{"formula": "PbZrO3", "sg": "Pbam", "case": "Nb on Pb's site, on the 4h site with 8 O neighbours at a mean 2.73 Å", "xc": "r²SCAN", "distance from the Nb atom to its nearest neighbour, O (charge +3) [Å]": 1.93, "displacement of the Nb atom from the lattice site (charge +3) [Å]": 0.48, "distance from the Nb atom to its nearest neighbour, O (charge +1) [Å]": 2.12, "displacement of the Nb atom from the lattice site (charge +1) [Å]": 0.69, "distance from the Nb atom to its nearest neighbour, O (charge -5) [Å]": 2.19, "displacement of the Nb atom from the lattice site (charge -5) [Å]": 1.43}